DFT results

Compound; Symmetry; Functional; Volume [Å³ per atom]
scheelite-type BaWO₄; I4₁/a; PET-OMat-S (machine-learned potential); 17.7
In₃P₂As; Pmn2₁; r2SCAN meta-GGA; 26.6